compound	symmetry	system	method	remark	substitution energy [eV]
Hg3Se2Cl2	I2_13, No. 199	substitutional arsenic impurity at the selenium site, site fraction 1/8	PBEsol	-	1.45
PdSn5	Fmmm, No. 69	substitutional zinc impurity at the palladium site, site fraction 1/4	HSE06	doubtful: it includes the strain energy of another functional's geometry	1.57
Sr2ZnIn2	C2/m, No. 12	substitutional lithium impurity at the zinc site, site fraction 1/6	r²SCAN	-	0.23
2H-WSe2	-	substitutional silicon impurity at the tungsten site, site fraction 1/8	r2SCAN+D3(BJ)	-	3.88
TaFe4Zn	F-43m	Mo substituting for Ta, 1 in 4	PET-OMat-S (machine-learned potential)	-	0.90
BeAg2SiSe4	I-4, No. 82	substitutional cobalt impurity at the silver site (site 1 of 2), site fraction 1/10	BEEF-vdW	doubtful: it includes the strain energy of another functional's geometry	1.21
HgZn3S4	P-43m	Ag substituting for Hg, 1 in 4	SevenNet-l3i5 (machine-learned potential)	-	0.31
Ga2Al2AsSb3	P-4m2, No. 115	substitutional indium impurity at the gallium site, site fraction 1/8	LDA	doubtful: it includes the strain energy of another functional's geometry	0.14
Y4InS2	P2_1/m, No. 11	substitutional gallium impurity at the indium site, site fraction 1/4	HSE06	-	-0.10
Ga5As4Sb	Cm, No. 8	substitutional aluminum impurity at the gallium site (site 2 of 5), site fraction 1/15	vdW-DF	doubtful: it includes the strain energy of another functional's geometry	-0.52
TiNiP	Pnma, No. 62	substitutional aluminum impurity at the nickel site, site fraction 1/8	SOGGA11	doubtful: it includes the strain energy of another functional's geometry	1.21
GeF2	P2_12_12_1, No. 19	substitutional copper impurity at the germanium site, site fraction 1/8	BEEF-vdW	doubtful: it includes the strain energy of another functional's geometry	2.19
K3Ag2F7	Ccce	Au substituting for Ag, 1 in 4	vdW-DF2	doubtful: it includes the strain energy of another functional's geometry	1.10
Mn2CoO6	-	substitutional iron impurity at the manganese site in a sheet, site fraction 1/8	PBEsol	-	1.44
Ba2Au3SnSb4	C222, No. 21	substitutional calcium impurity at the barium site, site fraction 1/6	r²SCAN	-	1.14
Sr3Cu2O7	I4/mmm, No. 139	substitutional calcium impurity at the strontium site (9-fold site), site fraction 1/12	PBEsol	-	0.04
TiNb2Ga2	P4/mbm, No. 127	substitutional zirconium impurity at the titanium site, site fraction 1/6	PBEsol	-	-0.10
Ba2F5	Ibam, No. 72	substitutional sulfur impurity at the fluorine site (site 2 of 3), site fraction 1/20	SevenNet-l3i5 (machine-learned potential)	-	-2.70
ZrSSe	Pm, No. 6	substitutional niobium impurity at the zirconium site (next to 4 S and 2 Se), site fraction 1/8	r2SCAN+D3(BJ)-ATM	doubtful	2.32
Zr3TaSi2	Fmm2, No. 42	substitutional niobium impurity at the tantalum site, site fraction 1/6	HSE06	-	-0.07
In2GaAl3P6	P3m1	Pb substituting for In (site 1 of 2), 1 in 6	r²SCAN	-	1.83
FeIr3	P4/mmm, No. 123	substitutional lead impurity at the iridium site (site 2 of 2), site fraction 1/24	PBEsol	-	2.10
Au7ZnIn2Sb2	Fmmm	Pt substituting for Au (6-fold site), 1 in 14	r²SCAN	-	-0.75
In4GaAl2As7	Cm, No. 8	substitutional antimony impurity at the arsenic site (site 3 of 7), site fraction 1/21	HSE06	doubtful: it includes the strain energy of another functional's geometry	0.52
β-WB	-	substitutional carbon impurity at the boron site, site fraction 1/14	r²SCAN	-	2.94
Ba2PtPd3Ga4	C222, No. 21	substitutional zinc impurity at the palladium site (5-fold site), site fraction 1/9	PET-OMat-S (machine-learned potential)	-	1.00
TaWS4	Pmmn, No. 59	substitutional vanadium impurity at the tantalum site, site fraction 1/4	r2SCAN+D3(BJ)-ATM	-	0.68
Mg4Zn3	R-3, No. 148	substitutional lithium impurity at the magnesium site (next to 8 Mg and 6 Zn), site fraction 1/16	r²SCAN	-	-0.47
ZrMoSe3Te	P3m1, No. 156	substitutional antimony impurity at the selenium site (site 2 of 3), site fraction 1/12	r2SCAN+rVV10	-	1.56
Hg2ZnS2Se	Cm, No. 8	substitutional phosphorus impurity at the sulfur site (site 4 of 4), site fraction 1/12	PBEsol	-	1.61
Ca3Pt3Cu	Cmcm, No. 63	substitutional zinc impurity at the copper site, site fraction 1/6	r²SCAN	-	-0.67
Au7Bi	Fm-3m	Sn substituting for Bi, 1 in 4	r2SCAN+D3(BJ)-ATM+SOC	doubtful	-1.03